* In1 N1 S2 Th1 [No. 129]: r2SCAN nearest neighbours (Th–N) 2.33 Å, nearest neighbours (In–S) 2.38 Å